DFT results

the Σ3 (111)[1-10] symmetric tilt grain boundary in bcc Mo (pulled along its normal at 0 K with the lateral lattice held, 30-site bicrystal 4.5 Å across at its narrowest with boundaries 14 Å apart, 520 eV cutoff, strain counted from the clean bicrystal's length, tension positive) was studied in RPBE, where its normal stress at 0% strain equals -0.8 GPa, its normal stress at 3% strain equals 7.9 GPa, its normal stress at 6% strain equals 15.1 GPa, its normal stress at 9% strain equals 20.7 GPa, its normal stress at 12% strain equals 25.3 GPa and its normal stress at 15% strain equals 29.1 GPa.
C inserted interstitially at a Σ3 symmetric tilt grain boundary in BCC W (boundary plane (111), tilt axis [1-10]) (one C per 0.17 nm² of grain boundary, 0 K tensile test along the boundary normal without Poisson contraction, 30-site bicrystal, smallest width 4.5 Å, boundary separation 14 Å, strain referenced to the pristine bicrystal length, tensile positive) was studied in r2SCAN meta-GGA (remark: a rearranged structure's, as it has already given way in part), where its normal stress at 15% strain equals 35.8 GPa, its normal stress at 18% strain equals 39.9 GPa, its normal stress at 21% strain equals 43.4 GPa, its normal stress at 24% strain equals 46.1 GPa and its normal stress at 25.5% strain equals 47.2 GPa.
an fcc Cu bicrystal with substitutional Te at its Σ5 (310)[001] symmetric tilt boundary (one Te per 0.20 nm² of grain boundary, 0 K tensile test along the boundary normal without Poisson contraction, 40-site bicrystal, smallest width 3.6 Å, boundary separation 12 Å, strain referenced to the pristine bicrystal length, tensile positive) was studied in DFT (PBEsol), where its normal stress at 16.5% strain equals 12.4 GPa and its normal stress at 17.25% strain equals 12.4 GPa.